β-dimagnesium silicide, uniaxially strained by -1.5% along [110] by PBEsol on HSE06 bands+SOC (remark: doubtful) => μ_p (⊥ stress, avg., 300 K) 120.1 cm²/(V s) [expt.: unstrained Mg2Si (antifluorite, Fm-3m): hole mobility 70 cm²/(V s) (298 K)]